formula	system	method	remark	transition-state destabilisation relative to the clean surface, both energies referenced to the gas (positive = less stable) [eV]
the reaction H2O2* + O* → OOH* + OH* on Mo(110) precovered with 10.7 O per nm²	1.12 nm² cell	rev-vdW-DF2	this method missed its lab check on clean surfaces' barriers; the layer has a lower arrangement that the search missed; the layer rearranges into a higher form than its reference, and a lower one may exist; only an estimate, as no saddle converged; the clean surface's value is doubtful	0.63
loss of one H atom from adsorbed H$_2$O$_2$ to the Rh(111) surface, leaving OOH* and H*, at a chlorine precoverage of 6.0 atoms per nm²	supercell area of 1.01 nm²	RPBE//rev-vdW-DF2	the clean surface's value is doubtful	0.23